{"formula": "Zn3Al3As2PS3", "sg": "Cm", "xc": "HSE", "remark": "doubtful: it includes the strain energy of another functional's geometry", "energy relative to the composition-weighted average of ZnAlAsS and ZnAlPS in their R3m forms [meV atom⁻¹]": 0.418}